First-principles data

rhombohedral NbTaLi2O6 (#146) was studied in MACE-MPA-0 (machine-learned potential), where its E_mix (ref. LiNbO3 and LiTaO3, both R-3) equals -1.487 meV atom⁻¹.